Pb7Na2Cs6Sb in P1, close pair by r2SCAN meta-GGA -> shortest distance between the two Sb atoms 4.413 Å